Computed values

Calculations on RbHS (P21/m) with r2SCAN+rVV10 yield a volume of 26 Å³/atom.

Calculations on Sr4SnS5 (I4/mmm) with HSE06 hybrid DFT yield a computed band gap of 1.2 eV.